First-principles data

monoclinic Y2Cr2S5 (space group P21/m) by r²SCAN+rVV10 → D_calc 4.05 g/cm^3, energy relative to competing phases 97 meV/atom, E_coh 5.16 eV/atom
orthorhombic BaNiInO4 (space group Pnma) by r²SCAN+U → D_calc 6.24 g/cm^3, energy relative to competing phases 43 meV/atom
monoclinic ZrNbMoN5 (space group P21/c) by r2SCAN → D_calc 5.45 g/cm^3
LiV2O4 (space group Imma) by r²SCAN+U → D_calc 4.07 g/cm^3, energy relative to competing phases 22 meV/atom